Computed values

formula	symmetry	case	theory	remark	result
hexagonal La2O3	P-3m1	Ti on La's site, net spin 1 μB at charge 0 and 0 μB at charge -1, in a metastable form at charge 0	HISS	the spin is unsure; a lower electronic state was found; such values missed their lab check	relaxation energy in charge state 0, from the equilibrium geometry of charge state -1 1.27 eV; relaxation energy in charge state -1, from the equilibrium geometry of charge state 0 1.66 eV
reaction Ni(dmap)2(g) + 2 SiH(CH3)3(g) → Ni(s) + 2 Si(CH3)3(OCH(CH2N(CH3)2)(CH3))(g) + H2(g)	-	dmap: 1-dimethylamino-2-propoxide	rev-vdW-DF2	this method missed its lab check, putting depositions too far uphill	E$_{elec}$(products) − E$_{elec}$(reactants) -2.34 eV; Δ$_r$G at 200 °C, p$_i$ = 1 bar for every gas -2.48 eV; Δ$_r$G at 300 °C, p$_i$ = 1 bar for every gas -2.51 eV; Δ$_r$G at 400 °C, p$_i$ = 1 bar for every gas -2.54 eV
polar o-HfO$_2$ with 12.5% of the cations replaced by La and 3.12% of the O sites left vacant as compensation	-	film orientation (001), +2% biaxial strain, Hf$_{28}$La$_4$O$_{62}$ simulation cell, one quasi-random structure	DFT (PBEsol)	not checked against measurements; the polar phase is strongly distorted	unit-cell parameter a 5.366 angstrom; lattice parameter b 5.193 angstrom; c lattice parameter 5.078 angstrom
reaction CoCp(CO)2* → Co(cyclo[CCHCHCHCH])(CO)2* + H* on Si-terminated CoSi2(111) precovered with 5.4 CH3 per nm²	-	surface cell area 1.49 nm²	harmonic transition-state theory on RPBE//rev-vdW-DF2	the surface itself rearranges; may be too fast, as any rise to the separated fragments isn't counted	log10(s$_r$) at 300 °C, with s$_r$ the reactive sticking coefficient without blocking by the layer -18.7
α-GaN	-	Ru$_\text{i}$ defect, charge +1, spin 1/2, about Cs symmetry, nucleus: Ru with 6 N at 2.21 to 2.50 Å and 6 Ga at 2.28 to 2.69 Å, part of the defect and with the most spin	DD-PBE0 on HSE06 geometries	transition-metal guests' couplings missed their lab check; this charge is never the stable one; the orbital term is left out, and may be large	¹⁰¹Ru isotropic hyperfine constant 36.9 MHz; axial component b of the ¹⁰¹Ru hyperfine tensor (A∥ = A$_{iso}$ + 2b) -30.4 MHz
Mg substituting for Ni at the Σ5 (310)[001] symmetric tilt grain boundary in fluorite NiSi2	-	one solute atom per 0.92 nm²	r2SCAN meta-GGA	not checked against measurements	minimum segregation energy over all sites, relative to a substitutional site in bulk NiSi$_2$ (negative if bound) -3.05 eV
wurtzite OZn	-	Sn$_\text{Zn}$-Cu$_\text{Zn}$ pair, charge +2, spin 1/2, about C1 symmetry, nucleus: O with 1 Cu at 1.89 Å and 3 Zn at 1.95 to 2.01 Å, 1.89 Å from the atom with the most spin	HSE06 hybrid DFT	-	isotropic part of the ¹⁷O hyperfine tensor -18.5 MHz; anisotropic ¹⁷O hyperfine coupling constant b (A∥ = a + 2b) -11.8 MHz; e²qQ/h for ¹⁷O -1.01 MHz; η$_{EFG}$ 0.84; net spin within the atom's Voronoi cell 0.064 electrons; s-projected spin magnetization within the atom's PAW sphere 0.003 electrons
amorphous In-Zn mixed oxide with a molar In-to-Zn ratio of 5:1	-	Zn atom (bonded to 4 O; 3.74 Å from the defect) at an O vacancy (charge 0; the missing O was bonded to 3 In; nearest metals In at 1.6 Å, In at 1.9 Å, In at 2.1 Å, In at 3.6 Å and In at 3.6 Å)	r2SCAN meta-GGA	not checked against measurements; a learned potential made the glass; with the core hole its sign may differ	Zn 1s binding energy shift in the initial-state approximation, relative to the Zn mean in the pristine film -0.21 eV; defect-induced initial-state shift in the Zn 1s binding energy of the same atom 0.08 eV
Zr4Al3	P6/mmm	rearranged defect that began as N on Zr's site, begun on the 2e Zr site	PBEsol + defect scattering theory	not checked against measurements; a host atom left its site as it relaxed; it's magnetic in only some functionals	direction-averaged residual resistivity per atomic percent in the dilute limit 45.7 μΩ cm per at.%
diamond (carbon)	-	substitutional manganese, charge 0, spin 1/2, about D2d symmetry, nucleus: C with 4 C at 1.54 to 1.55 Å, 2.96 Å from the atom with the most spin, mean of 4 alike	HSE06 hybrid DFT	-	A$_{iso}$(¹³C) -1.05 MHz; ¹³C anisotropic hyperfine parameter b (A∥ = a + 2b) 0.90 MHz; net spin within the atom's Voronoi cell -0.001 electrons; p-orbital spin population in the atom's PAW sphere -0.001 electrons
the reaction Ir(hfac)(CO)2* → Ir(hfac)(CO)* + CO* on Ir(111) precovered with 23.0 B per nm²	-	1.61 nm² cell, hfac: hexafluoroacetylacetonate	harmonic transition-state theory on r²SCAN+rVV10//rev-vdW-DF2	the same calculation in rev-vdW-DF2 missed its lab check on clean surfaces' barriers; the layer has a lower arrangement that the search missed; the surface itself rearranges; the layer rearranges into a higher form than its reference, and a lower one may exist; the search may have missed a lower arrangement of the layer; may be too fast, as any rise to the separated fragments isn't counted	log10 of the probability of reaction per surface impingement from the gas at 300 °C 0.0
gaseous Ti(CF3)Cl3	-	name: trichloro(trifluoromethyl)titanium	G0W0@ωB97X-D3(BJ)//ωB97X-D3(BJ)	not checked against measurements	binding energy of occupied level 7 counted down from the HOMO, degenerate levels counted once 14.3 eV; binding energy of occupied level 8 counted down from the HOMO, degenerate levels counted once 15.3 eV; binding energy of occupied level 9 counted down from the HOMO, degenerate levels counted once 15.9 eV; binding energy of occupied level 10 counted down from the HOMO, degenerate levels counted once 16.9 eV; binding energy of occupied level 11 counted down from the HOMO, degenerate levels counted once 19.2 eV; binding energy of occupied level 12 counted down from the HOMO, degenerate levels counted once 20.1 eV
(Sc, V) co-doped monoclinic HfO$_2$ (P21/c) with 3.12% Sc and 3.12% V on the cation sites	-	zero pressure, one Hf$_{30}$ScVO$_{64}$ SQS	HSE06 hybrid DFT	not checked against measurements	pseudocubic lattice parameter, shortest axis 5.119 angstrom; middle pseudocubic lattice parameter 5.151 angstrom; longest pseudocubic lattice constant 5.317 angstrom
gallium oxide (Ga$_2$O$_3$)	R-3c	corundum prototype, [0001] tensile test, uniaxial stress state	r2SCAN meta-GGA	past the first instability in r2SCAN	minimum eigenvalue of the acoustic tensor at 12.5% tensile strain -10.7 GPa; minimum eigenvalue of the acoustic tensor at 15% tensile strain -51.3 GPa; minimum eigenvalue of the acoustic tensor at 17.5% tensile strain -128.9 GPa
α-Al$_2$O$_3$(0001) slab with a fluorinated surface holding 10.2 F per nm²	-	reaction Al(en)* + 3 F* → Al vacancy + AlF3(en)(g) (en = ethylenediamine) at a top Al atom (originally bonded to 3 F and 3 O), for a reconstructed variant of the surface, lateral cell area 1.37 nm²	ωB97M-V//r²SCAN+rVV10	not checked against measurements; a state may be metastable; the surface has many rebuilt forms, and lower ones may exist	energy required for desorption of the etch product 5.92 eV
zinc-blende AsGa	-	Ga$_\text{As}$-B$_\text{Ga}$ pair, charge +1, spin 1/2, about Cs symmetry, nucleus: Ga with 4 As at 2.45 to 2.48 Å, 6.08 Å from the atom with the most spin, mean of 2 alike	DD-PBE0 on HSE06 geometries	probably depends on the cell's size; the isotropic part lacks core polarization	⁶⁹Ga isotropic hyperfine coupling 17.6 MHz; dipolar hyperfine coupling T(⁶⁹Ga) (A∥ = A$_{iso}$ + 2T) 4.65 MHz